DFT results

formula	space group	system	theory	frequency below which heat is carried (50%) [cm-1]	frequency below which heat is carried (90%) [cm-1]
BeGeN2	Pna21	at 300 K	DFT (r2SCAN)	106	189